Nb2Cr3Ir (P63/mmc) | r2SCAN meta-GGA | R(450 nm) 58 % | R(550 nm) 59 % | R(633 nm) 61 % | R(650 nm) 61 %